DFT results

DFT (LDA) predicts that Mg2Cd2Zn2Te5Se [Pm] (remark: doubtful: it includes the strain energy of another functional's geometry) has an E_mix (ref. MgCdZnTe3 and MgCdZnSe3, both R3m) of -10.02 meV/atom.